First-principles data

## the reaction RuF5* + SiH3* → RuF4* + SiH3F* on Ru(0001)
rev-vdW-DF2 results
remark: a lower path, on which other bonds change too, may exist; a reactant or product has no intact minimum; further bonds break past the saddle
r(Ru···F) of the scissile bond in the transition structure: 1.91 Å
F···Si distance in the TS geometry (bond making): 2.40 Å
TS imaginary mode frequency with a frozen slab (absolute value): 143 cm⁻¹
q_ads(TS), net Bader charge: -1.11 e
zero-point vibrational energy correction to the forward reaction barrier: 0.01 eV